LiAgO (#139) by r2SCAN -> formation energy -1.12 eV per atom
TiNbW2Al12 (#139) by LDA (remark: doubtful: it includes the strain energy of another functional's geometry) -> formation energy -0.29 eV per atom
WHf2TiO8 (#21) by PBEsol -> formation energy -3.00 eV per atom
MgZn2O3 (Imm2) by PBE -> formation energy -1.84 eV per atom